We ran G0W0@ωB97X-D3(BJ)//ωB97X-D3(BJ) on gaseous Me2S2 (name: dimethyl disulfide) and found that its ionization energy of occupied level 7, counted from the highest, degenerate levels grouped is 15.2 eV, its ionization energy of occupied level 8, counted from the highest, degenerate levels grouped is 15.6 eV and its ionization energy of occupied level 9, counted from the highest, degenerate levels grouped is 19.0 eV.
When gaseous VCl3(SH) (name: trichloro(sulfanyl)vanadium) is calculated with G0W0@ωB97X-D3(BJ)//ωB97X-D3(BJ) (remark: not checked against measurements), the ionization energy of occupied level 7, counted from the highest, degenerate levels grouped is 12.6 eV, the ionization energy of occupied level 8, counted from the highest, degenerate levels grouped is 12.9 eV, the ionization energy of occupied level 9, counted from the highest, degenerate levels grouped is 12.9 eV, the ionization energy of occupied level 10, counted from the highest, degenerate levels grouped is 13.0 eV, the ionization energy of occupied level 11, counted from the highest, degenerate levels grouped is 13.1 eV and the ionization energy of occupied level 12, counted from the highest, degenerate levels grouped is 13.5 eV.
We ran G0W0@ωB97X-D3(BJ)//ωB97X-D3(BJ) on gaseous TiCl4(PMe3) (name: tetrachloro(trimethylphosphine)titanium) (remark: not checked against measurements) and found that its ionization energy of occupied level 7, counted from the highest, degenerate levels grouped is 12.9 eV, its ionization energy of occupied level 8, counted from the highest, degenerate levels grouped is 13.4 eV, its ionization energy of occupied level 9, counted from the highest, degenerate levels grouped is 14.5 eV, its ionization energy of occupied level 10, counted from the highest, degenerate levels grouped is 15.0 eV, its ionization energy of occupied level 11, counted from the highest, degenerate levels grouped is 15.7 eV and its ionization energy of occupied level 12, counted from the highest, degenerate levels grouped is 16.1 eV.
We ran G0W0@ωB97X-D3(BJ)//ωB97X-D3(BJ) on gaseous W(CO)3(NH3) (name: amminetricarbonyltungsten) (remark: not checked against measurements) and found that its ionization energy of occupied level 7, counted from the highest, degenerate levels grouped is 15.3 eV, its ionization energy of occupied level 8, counted from the highest, degenerate levels grouped is 17.1 eV, its ionization energy of occupied level 9, counted from the highest, degenerate levels grouped is 17.8 eV, its ionization energy of occupied level 10, counted from the highest, degenerate levels grouped is 19.3 eV, its ionization energy of occupied level 11, counted from the highest, degenerate levels grouped is 30.5 eV and its ionization energy of occupied level 12, counted from the highest, degenerate levels grouped is 32.6 eV.
When gaseous Sc(SMe)3 (name: tris(methanethiolato)scandium) is calculated with G0W0@ωB97X-D3(BJ)//ωB97X-D3(BJ) (remark: not checked against measurements), the ionization energy of occupied level 7, counted from the highest, degenerate levels grouped is 14.9 eV, the ionization energy of occupied level 8, counted from the highest, degenerate levels grouped is 15.2 eV, the ionization energy of occupied level 9, counted from the highest, degenerate levels grouped is 15.6 eV, the ionization energy of occupied level 10, counted from the highest, degenerate levels grouped is 19.7 eV, the ionization energy of occupied level 11, counted from the highest, degenerate levels grouped is 20.1 eV and the ionization energy of occupied level 12, counted from the highest, degenerate levels grouped is 23.9 eV.
We ran G0W0@ωB97X-D3(BJ)//ωB97X-D3(BJ) on gaseous Fe(CO)3(OH2) (name: aquatricarbonyliron) (remark: not checked against measurements) and found that its ionization energy of occupied level 7, counted from the highest, degenerate levels grouped is 14.0 eV, its ionization energy of occupied level 8, counted from the highest, degenerate levels grouped is 14.2 eV, its ionization energy of occupied level 9, counted from the highest, degenerate levels grouped is 14.7 eV, its ionization energy of occupied level 10, counted from the highest, degenerate levels grouped is 15.0 eV, its ionization energy of occupied level 11, counted from the highest, degenerate levels grouped is 15.2 eV and its ionization energy of occupied level 12, counted from the highest, degenerate levels grouped is 15.5 eV.
When gaseous YCl2(NCO) (name: dichloro(isocyanato)yttrium) is calculated with G0W0@ωB97X-D3(BJ)//ωB97X-D3(BJ) (remark: not checked against measurements), the ionization energy of occupied level 7, counted from the highest, degenerate levels grouped is 15.8 eV, the ionization energy of occupied level 8, counted from the highest, degenerate levels grouped is 17.5 eV, the ionization energy of occupied level 9, counted from the highest, degenerate levels grouped is 24.1 eV, the ionization energy of occupied level 10, counted from the highest, degenerate levels grouped is 28.2 eV, the ionization energy of occupied level 11, counted from the highest, degenerate levels grouped is 33.8 eV and the ionization energy of occupied level 12, counted from the highest, degenerate levels grouped is 34.2 eV.
When gaseous P(SiH3)2 (name: bis(silyl)phosphorus) is calculated with G0W0@ωB97X-D3(BJ)//ωB97X-D3(BJ) (remark: not checked against measurements), the ionization energy of occupied level 7, counted from the highest, degenerate levels grouped is 13.2 eV, the ionization energy of occupied level 8, counted from the highest, degenerate levels grouped is 13.3 eV, the ionization energy of occupied level 9, counted from the highest, degenerate levels grouped is 16.3 eV, the ionization energy of occupied level 10, counted from the highest, degenerate levels grouped is 16.8 eV, the ionization energy of occupied level 11, counted from the highest, degenerate levels grouped is 17.9 eV and the ionization energy of occupied level 12, counted from the highest, degenerate levels grouped is 19.9 eV.
When gaseous FeH2(CO) (name: carbonyldihydridoiron) is calculated with G0W0@ωB97X-D3(BJ)//ωB97X-D3(BJ) (remark: not checked against measurements; a ground state's spin is unsure), the ionization energy of occupied level 7, counted from the highest, degenerate levels grouped is 12.3 eV, the ionization energy of occupied level 8, counted from the highest, degenerate levels grouped is 13.0 eV, the ionization energy of occupied level 9, counted from the highest, degenerate levels grouped is 13.2 eV, the ionization energy of occupied level 10, counted from the highest, degenerate levels grouped is 13.7 eV, the ionization energy of occupied level 11, counted from the highest, degenerate levels grouped is 16.6 eV and the ionization energy of occupied level 12, counted from the highest, degenerate levels grouped is 17.1 eV.
When gaseous C2F4 (name: tetrafluoroethylene) is calculated with G0W0@ωB97X-D3(BJ)//ωB97X-D3(BJ), the ionization energy of occupied level 7, counted from the highest, degenerate levels grouped is 19.4 eV and the ionization energy of occupied level 8, counted from the highest, degenerate levels grouped is 19.7 eV.
When gaseous Si(NH3) (name: amminesilicon) is calculated with G0W0@ωB97X-D3(BJ)//ωB97X-D3(BJ) (remark: not checked against measurements), the ionization energy of occupied level 7, counted from the highest, degenerate levels grouped is 29.8 eV.
When gaseous TiClBr2 (name: dibromochlorotitanium) is calculated with G0W0@ωB97X-D3(BJ)//ωB97X-D3(BJ) (remark: not checked against measurements), the ionization energy of occupied level 7, counted from the highest, degenerate levels grouped is 12.5 eV, the ionization energy of occupied level 8, counted from the highest, degenerate levels grouped is 12.6 eV, the ionization energy of occupied level 9, counted from the highest, degenerate levels grouped is 12.6 eV, the ionization energy of occupied level 10, counted from the highest, degenerate levels grouped is 12.7 eV, the ionization energy of occupied level 11, counted from the highest, degenerate levels grouped is 13.6 eV and the ionization energy of occupied level 12, counted from the highest, degenerate levels grouped is 13.6 eV.